DFT results

TM gives Co2PdCuO4 [P2/m, no. 10] an optical reflectance for 589 nm light of 37.96 %, an optical extinction coefficient at a wavelength of 589 nm of 1.844, an index of refraction at 193 nm of 1.600 and an optical extinction coefficient at a wavelength of 193 nm of 1.877. MVS predicts that FeCuLuBaO5 [P4mm, no. 99] (remark: not the ground state) has an optical reflectance for 589 nm light of 11.49 %, an index of refraction at 589 nm of 2.003, an optical extinction coefficient at a wavelength of 589 nm of 0.183, an index of refraction at 193 nm of 2.105 and an optical extinction coefficient at a wavelength of 193 nm of 0.603. AM05 predicts that Ag5Hf2 [I4/mmm, no. 139] has an optical reflectance for 589 nm light of 61.40 %, an index of refraction at 589 nm of 2.545, an optical extinction coefficient at a wavelength of 589 nm of 3.715, an index of refraction at 193 nm of 1.177 and an optical extinction coefficient at a wavelength of 193 nm of 1.557. TPSS gives MoZrHfSe6 [R3, no. 146] an optical reflectance for 589 nm light of 37.54 %, an index of refraction at 193 nm of 1.635 and an optical extinction coefficient at a wavelength of 193 nm of 1.813. PBEsol predicts that ordered In1.5Al1.5NAs2 [P3m1, no. 156] has an optical reflectance for 589 nm light of 31.72 %, an index of refraction at 589 nm of 3.442, an optical extinction coefficient at a wavelength of 589 nm of 0.659, an index of refraction at 193 nm of 1.379 and an optical extinction coefficient at a wavelength of 193 nm of 2.372. r2SCAN gives Rb2AgLuF6 [Fm-3m] an optical reflectance for 589 nm light of 4.235 %, an index of refraction at 589 nm of 1.518, an optical extinction coefficient at a wavelength of 589 nm of 0.000, an index of refraction at 193 nm of 1.653 and an optical extinction coefficient at a wavelength of 193 nm of 0.075. LDA predicts that Zr2GeBiTe2 [P-4m2] has an optical reflectance for 589 nm light of 49.55 %, an index of refraction at 589 nm of 3.991, an optical extinction coefficient at a wavelength of 589 nm of 2.595, an index of refraction at 193 nm of 1.183 and an optical extinction coefficient at a wavelength of 193 nm of 2.339. PBEsol gives SnCu6O8 [Fm-3m, no. 225] (under 1.5 GPa) an optical reflectance for 589 nm light of 27.99 %, an index of refraction at 589 nm of 2.715, an optical extinction coefficient at a wavelength of 589 nm of 1.132, an index of refraction at 193 nm of 1.403 and an optical extinction coefficient at a wavelength of 193 nm of 1.040. r2SCAN predicts that AlB2-type tantalum diboride (+1.5% biaxial strain parallel to (10-10)) has an optical reflectance for 589 nm light of 70.32 %, an index of refraction at 589 nm of 2.076, an optical extinction coefficient at a wavelength of 589 nm of 4.303, an index of refraction at 193 nm of 2.204 and an optical extinction coefficient at a wavelength of 193 nm of 2.024. AK13 predicts that TaAs2 [C2/m] (+0.75% shear strain between [010] and [001]) has an optical reflectance for 589 nm light of 47.60 %, an index of refraction at 589 nm of 4.700, an optical extinction coefficient at a wavelength of 589 nm of 1.840, an index of refraction at 193 nm of 1.702 and an optical extinction coefficient at a wavelength of 193 nm of 2.761. PBEsol gives ordered Ga1.5Al0.5NAs [Pm, no. 6] an optical reflectance for 589 nm light of 32.37 %, an index of refraction at 589 nm of 3.570, an optical extinction coefficient at a wavelength of 589 nm of 0.480, an index of refraction at 193 nm of 1.691 and an optical extinction coefficient at a wavelength of 193 nm of 2.520. PBEsol predicts that BiScO4 [Cmmm, no. 65] (+1% biaxial strain parallel to (010)) has an optical reflectance for 589 nm light of 21.68 %, an index of refraction at 589 nm of 2.622 and an onset of the high-absorption region (α ≥ 10/μm) of 2.169 eV. revTPSS gives TiSnSe4 [P-42c, no. 112] an optical reflectance for 589 nm light of 35.66 %, an index of refraction at 589 nm of 3.654, an optical extinction coefficient at a wavelength of 589 nm of 1.029, an index of refraction at 193 nm of 1.512 and an optical extinction coefficient at a wavelength of 193 nm of 1.483. r2SCAN gives ordered SnSe0.5S1.5 [Pmc2_1, no. 26] (constrained to the Pb2SeS3 lattice) an optical reflectance for 589 nm light of 42.05 %, an index of refraction at 589 nm of 4.073, an optical extinction coefficient at a wavelength of 589 nm of 1.542, an index of refraction at 193 nm of 1.254 and an optical extinction coefficient at a wavelength of 193 nm of 1.930. r2SCAN gives Ni2PdPt2Co3 [Pmmm, no. 47] ([001] axis strained uniaxially by -1.2%) an optical reflectance for 589 nm light of 69.36 %, an index of refraction at 589 nm of 2.649, an optical extinction coefficient at a wavelength of 589 nm of 4.611, an index of refraction at 193 nm of 1.148 and an optical extinction coefficient at a wavelength of 193 nm of 1.664. PBEsol gives KRuS3 [R-3m] (remark: doubtful: the cells may differ in a second way, such as a distortion that only some of them made, so their differences needn't come from the stated change) an optical reflectance for 589 nm light of 35.30 %, an optical extinction coefficient at a wavelength of 589 nm of 1.800, an index of refraction at 193 nm of 1.852 and an optical extinction coefficient at a wavelength of 193 nm of 1.155.